Task: estimate the HSE06@PBE result for the (010) facet of Ge1 N4 Si2 in P21/m, monoclinic (7.4 Å slab).
Answer: theoretical band gap 2.34 eV